compound, space group, theory, calculated band gap [eV]
Y₃Sc₅, "P4/mmm, tetragonal", DFT (r2SCAN), 0.00